First-principles data

crystal & system & functional & Bader atomic charge Q(Fe) of the reacting atom in the transition-state structure [e] & Bader atomic charge Q(H) of the reacting atom in the transition-state structure [e] \\
\hline
silanol-terminated SiO$_2$(101) in the α-cristobalite structure, α$_{OH}$ = 4.9 OH/nm² (single silanols only) & reaction O-Fe(iPr-amd)* + HCOOH → O-Fe(O2CH)* + HiPr-amd (co-reactant's ligand exchange; following O-H* + Fe(iPr-amd)2 → O-Fe(iPr-amd)* + HiPr-amd; the grafted Fe is bonded to one O and one OH of the surface; iPr-amd = N,N'-diisopropylacetamidinato), lateral cell area of 1.63 nm² & r2SCAN+rVV10 & 1.38 & 0.61 \\